Simulation summary

the decomposition of adsorbed Mo(cyclo[CCHCHCHCHCH])(C6H6) to adsorbed Mo(C6H6) and adsorbed cyclo[CCHCHCHCHCH] on the silicon-terminated (110) surface of Mo5Si3 was studied in rev-vdW-DF2, where its Mo-C distance in the transition state (breaking bond) equals 2.70 Å, its magnitude of the transition state's imaginary frequency (rigid slab) equals 129 cm-1, its net Bader charge on the adsorbate in the transition state equals -0.05 e and its zero-point correction to the forward barrier equals -0.03 eV.

the reaction Mo(CH2CHCH2)Cp(CO)2* → Mo(CH2CHCH2)(CO)2* + (Cp)* on Mo(321) precovered with 1.8 CH2CHCH2 per nm² (1.67 nm² cell) was studied in rev-vdW-DF2 (remark: the layer rearranges into a higher form than its reference, and a lower one may exist; the search may have missed a lower arrangement of the layer), where its Mo-C distance in the transition state (breaking bond) equals 3.28 Å, its magnitude of the transition state's imaginary frequency (rigid slab) equals 75 cm-1, its net Bader charge on the adsorbate in the transition state equals -3.27 e and its zero-point correction to the forward barrier equals -0.06 eV.